At the r2SCAN+D3(BJ) level, a neutral F interstitial in ZrSSe [P3m1] (27-atom cell, from the pure elements) shows a formation energy E<sub>f</sub> of -1.9 eV.

According to PBEsol, neutral gallium on the indium site (site 2 of 3) in monoclinic In<sub>3</sub>Ga<sub>4</sub>As<sub>7</sub> [Cm, #8] (42-atom host supercell, chemical potentials taken from the elemental phases) (remark: doubtful: it includes the strain energy of another functional's geometry) has a formation energy E<sub>f</sub> of -0.2 eV.

According to PET-OMat-S+D3(BJ) (machine-learned potential), neutral sulfur on the selenium site (site 3 of 5) in trigonal Hf<sub>3</sub>SSe<sub>5</sub> [P3m1, #156] (36-atom host supercell, chemical potentials taken from the elemental phases) has a formation energy E<sub>f</sub> of -0.5 eV.

According to WC, a neutral missing aluminum atom (site 2 of 2) in trigonal GaAl<sub>2</sub>As<sub>3</sub> [P3m1, #156] (24-atom host supercell, chemical potentials taken from the elemental phases) (remark: doubtful: it includes the strain energy of another functional's geometry) has a formation energy E<sub>f</sub> of 3.6 eV.

At the PBE level, a neutral O interstitial in SnGe [R-3m] (28-atom cell, Sn-rich) shows a formation energy E<sub>f</sub> of -1.4 eV.

At the PBEsol level, a neutral Au vacancy in AuSn [Cmcm] (under -1.5% of biaxial strain in the (11-20) plane, 32-atom cell, Sn-rich) shows a formation energy E<sub>f</sub> of 0.1 eV.

At the PBEsol+D3(BJ) level, a neutral missing mercury atom (site 2 of 6) in trigonal Hg<sub>6</sub>SeTe<sub>5</sub> [P3m1, #156] (36-atom host supercell, chemical potentials taken from the elemental phases) (remark: doubtful: it includes the strain energy of another functional's geometry) shows a formation energy E<sub>f</sub> of 1.7 eV.

According to MACE-MPA-0+D3(BJ) (machine-learned potential), neutral titanium on the silicon site in titanite (CaTiSiO<sub>5</sub>) [C2/c, #15] (32-atom host supercell, chemical potentials taken from the elemental phases) has a formation energy E<sub>f</sub> of 0.1 eV.

At the PBEsol level, a neutral interstitial hydrogen atom in trigonal GaAl<sub>5</sub>As<sub>6</sub> [P3m1, #156] (36-atom host supercell, chemical potentials taken from the elemental phases) shows a formation energy E<sub>f</sub> of 1.5 eV.

At the SevenNet-0 (machine-learned potential) level, a neutral As vacancy in Nb2AsP [Imm2] (under +2% of biaxial strain in the (001) plane ({001} on the underlying tetragonal axes), 36-atom cell, from the pure elements) shows a formation energy E<sub>f</sub> of 2.5 eV.

According to PBE, a neutral missing chromium atom in cubic ZnCr<sub>2</sub>O<sub>4</sub> [Fd-3m, #227] (28-atom host supercell, chemical potentials taken from the elemental phases) (remark: not the ground state; doubtful: it includes the strain energy of another functional's geometry) has a formation energy E<sub>f</sub> of 4.1 eV.

According to PBEsol, a neutral missing manganese atom in tetragonal Na<sub>2</sub>MnCoAs<sub>2</sub> [P-4m2, #115] (24-atom host supercell, chemical potentials taken from the elemental phases) (remark: doubtful) has a formation energy E<sub>f</sub> of 0.4 eV.